Computed values

## ordered Hg0.25Zn0.75S0.75Te0.25 [R3m]
DFT (r2SCAN) results
density: 5.591 g/cm³
mean distance to the nearest neighbour: 2.411 Å
lattice constant a: 3.981 Å
lattice constant c: 40.29 Å
mean distance from the Hg site to its 4 nearest neighbours: 2.696 Å

## NaAg2ScCl6 [R3]
DFT (PBEsol) results
density: 3.561 g/cm³
mean distance to the nearest neighbour: 2.533 Å
lattice constant a: 6.677 Å
lattice constant c: 17.99 Å
mean distance from the Sc site to its 6 nearest neighbours: 2.485 Å

## Ni2VTaO6 [R3]
DFT (r2SCAN) results
density: 7.158 g/cm³
mean distance to the nearest neighbour: 1.961 Å
lattice constant a: 5.058 Å
lattice constant c: 13.99 Å
mean distance from the V site to its 6 nearest neighbours: 2.023 Å

## RuGaH6 [R-3]
DFT (r2SCAN) results
density: 4.607 g/cm³
mean distance to the nearest neighbour: 1.710 Å
lattice constant a: 4.330 Å
lattice constant c: 11.78 Å